O adsorbed on clean RuAl(110), coverage 23.9 nm⁻², removal of one surface atom as RuO4(g), surface unit cell of 1.00 nm²; RPBE//r2SCAN+rVV10 (remark: not checked against measurements; a rebuilt layer, which a real surface needn't reach; an upper bound; r2SCAN+rVV10's magnetism here may be an artefact); removal energy (at the easiest site found, with any ligands taken from the surface): 10.10 eV
monolayer MoS₂ with 2.9 S per nm² replaced by Cl, removal of one surface atom as SCl2(g), surface unit cell of 1.40 nm²; r2SCAN+rVV10 (remark: not checked against measurements; an upper bound); removal energy (at the easiest site found, with any ligands taken from the surface): 6.40 eV
H adsorbed on clean InP(110), coverage 8.2 nm⁻², removal of one surface atom as PH3(g), surface unit cell of 1.47 nm²; rev-vdW-DF2//r2SCAN+rVV10 (remark: not checked against measurements; an upper bound); removal energy (at the easiest site found, with any ligands taken from the surface): 1.06 eV
initially clean Ge(100)-p(2×2) with buckled dimers after adsorption of 12.5 O atoms per nm², removal of one surface atom as GeO(g), surface unit cell of 1.28 nm²; RPBE//r2SCAN+rVV10 (remark: not checked against measurements; a rebuilt layer, which a real surface needn't reach; an upper bound); removal energy (at the easiest site found, with any ligands taken from the surface): 1.73 eV
OH-terminated α-quartz SiO₂(0001) (9.7 geminal OH per nm²) after uptake of 5.6 HF per nm², removal of one surface atom as H2O(g), surface unit cell of 1.44 nm²; rev-vdW-DF2//r2SCAN+rVV10 (remark: not checked against measurements; an upper bound); removal energy (at the easiest site found, with any ligands taken from the surface): 0.63 eV
H-terminated Si(110) surface, one H atop each top Si atom, after Cl substitution of 7.2 H nm⁻², removal of one surface atom as SiCl(g), surface unit cell of 1.25 nm²; r2SCAN+rVV10 (remark: not checked against measurements; an upper bound); removal energy (at the easiest site found, with any ligands taken from the surface): 5.23 eV
initially bare bixbyite In2O3(111), after adsorbing 5.1 HCl per nm², removal of one surface atom as InCl3(g), 1.78 nm² cell; r2SCAN+rVV10 (remark: not checked against measurements; a rebuilt layer, which a real surface needn't reach; an upper bound); removal energy (at the easiest site found, with any ligands taken from the surface): 4.50 eV
(2×1)-reconstructed Si₀.₅Ge₀.₅(100) surface with every dimer atom capped by a single Cl, after adsorbing 3.3 × 10¹⁴ O atoms/cm², removal of one surface atom as GeO(g), surface unit cell of 1.23 nm²; rev-vdW-DF2//r2SCAN+rVV10 (remark: not checked against measurements; a rebuilt layer, which a real surface needn't reach; an upper bound; one random arrangement of the alloy); removal energy (at the easiest site found, with any ligands taken from the surface): 3.85 eV
(0001) surface of β-Si₃N₄ bearing 6.0 OH and 6.0 NH per nm², after 6.0 OH per nm² were replaced by Cl, removal of one surface atom as SiCl4(g), surface unit cell of 1.50 nm²; r2SCAN+rVV10 (remark: not checked against measurements; an upper bound; the starting surface has a lower form); removal energy (at the easiest site found, with any ligands taken from the surface): 8.41 eV
rearranged form of hydroxylated hexagonal La2O3(0001), with OH, after replacing 10.0 OH per nm² by F, removal of one surface atom as LaF3(g), 1.20 nm² cell; HSE06//r2SCAN+rVV10 (remark: not checked against measurements; a rebuilt layer, which a real surface needn't reach; an upper bound); removal energy (at the easiest site found, with any ligands taken from the surface): 4.93 eV
AlN(0001) surface precovered with 3/4 ML NH₂ and 1/4 ML NH₃ atop Al, with 8.0 HF per nm² then adsorbed, removal of one surface atom as NH3(g), surface unit cell of 1.00 nm²; RPBE//r2SCAN+rVV10 (remark: not checked against measurements; an upper bound; the polar slab has an unscreened field); removal energy (at the easiest site found, with any ligands taken from the surface): 0.17 eV
Cl-adsorbed Al(100) (θ = 0.8 Cl/nm², initially adsorbate-free surface), removal of one surface atom as Al(g), surface unit cell of 1.27 nm²; rev-vdW-DF2//r2SCAN+rVV10 (remark: not checked against measurements; an upper bound); removal energy (at the easiest site found, with any ligands taken from the surface): 3.48 eV
initially bare Cu(111), after adsorbing 9.1 I per nm², removal of one surface atom as CuI2(g), 0.66 nm² cell; rev-vdW-DF2//r2SCAN+rVV10 (remark: not checked against measurements; a rebuilt layer, which a real surface needn't reach; an upper bound); removal energy (at the easiest site found, with any ligands taken from the surface): 0.92 eV
rearranged bare monoclinic HfO₂(001) after adsorption of 2.8 HF/nm², removal of one surface atom as H2O(g), surface unit cell of 1.05 nm²; r2SCAN+rVV10 (remark: not checked against measurements; a rebuilt layer, which a real surface needn't reach; an upper bound); removal energy (at the easiest site found, with any ligands taken from the surface): 2.32 eV
initially bare TiN(100), after adsorbing 11.2 H per nm², removal of one surface atom as NH3(g), 0.71 nm² cell; RPBE//r2SCAN+rVV10 (remark: not checked against measurements; a rebuilt layer, which a real surface needn't reach; an upper bound); removal energy (at the easiest site found, with any ligands taken from the surface): 0.55 eV
hydroxylated β-Ga₂O₃(010) (5.8 terminal and 5.8 bridging OH/nm²) after adsorption of 5.8 HCl/nm², removal of one surface atom as GaCl3(g), surface unit cell of 1.37 nm²; RPBE//r2SCAN+rVV10 (remark: not checked against measurements; a rebuilt layer, which a real surface needn't reach; an upper bound); removal energy (at the easiest site found, with any ligands taken from the surface): 1.00 eV
initially bare RuO2(110), after replacing 3.4 O per nm² by 2 Cl each, removal of one surface atom as RuCl4(g), 1.18 nm² cell; RPBE//r2SCAN+rVV10 (remark: not checked against measurements; an upper bound; its electronic state is in doubt; r2SCAN+rVV10's magnetism here may be an artefact); removal energy (at the easiest site found, with any ligands taken from the surface): 2.90 eV
clean Ni(111), removal of one surface atom as Ni(g), surface unit cell of 0.62 nm²; r2SCAN+rVV10 (remark: not checked against measurements; an upper bound); removal energy (at the easiest site found, with any ligands taken from the surface): 6.13 eV
OH-terminated a-InGaZnO₄ (rearranged) after substitution of Cl for 1.7 OH per nm², removal of one surface atom as ZnCl2(g), surface unit cell of 1.16 nm²; r2SCAN+rVV10 (remark: not checked against measurements; an upper bound; one patch of a glass that a learned potential made); removal energy (at the easiest site found, with any ligands taken from the surface): 4.57 eV
hydroxylated rutile SnO2(110), with 4.7 terminal OH and 4.7 bridging OH per nm², after replacing 4.7 OH per nm² by Cl, removal of one surface atom as SnCl4(g), surface unit cell of 1.29 nm²; rev-vdW-DF2//r2SCAN+rVV10 (remark: not checked against measurements; an upper bound; sensitive to the slab's thickness); removal energy (at the easiest site found, with any ligands taken from the surface): 5.86 eV
w-ZnO(101̄0) (wurtzite) following HF adsorption on the clean surface to θ = 1.5 nm⁻², removal of one surface atom as ZnF2(g), surface unit cell of 1.34 nm²; rev-vdW-DF2//r2SCAN+rVV10 (remark: not checked against measurements; an upper bound); removal energy (at the easiest site found, with any ligands taken from the surface): 3.26 eV
rearranged form of bare C54-TiSi2(001), after adsorbing 11.5 H per nm², removal of one surface atom as SiH4(g), 1.57 nm² cell; rev-vdW-DF2//r2SCAN+rVV10 (remark: not checked against measurements; a rebuilt layer, which a real surface needn't reach; an upper bound); removal energy (at the easiest site found, with any ligands taken from the surface): 1.44 eV
initially clean MgO(100) with 2.8 adsorbed HBr molecules per nm², removal of one surface atom as MgBr2(g), surface unit cell of 1.41 nm²; RPBE//r2SCAN+rVV10 (remark: not checked against measurements; a rebuilt layer, which a real surface needn't reach; an upper bound); removal energy (at the easiest site found, with any ligands taken from the surface): 1.81 eV
F-adsorbed Ir(111) (θ = 23.6 F/nm², initially adsorbate-free surface), removal of one surface atom as IrF6(g), surface unit cell of 0.76 nm²; r2SCAN+rVV10 (remark: not checked against measurements; a rebuilt layer, which a real surface needn't reach; an upper bound); removal energy (at the easiest site found, with any ligands taken from the surface): 2.37 eV
initially bare Pt(111), after adsorbing 7.5 Br per nm², removal of one surface atom as PtBr4(g), 0.80 nm² cell; rev-vdW-DF2//r2SCAN+rVV10 (remark: not checked against measurements; a rebuilt layer, which a real surface needn't reach; an upper bound); removal energy (at the easiest site found, with any ligands taken from the surface): 4.76 eV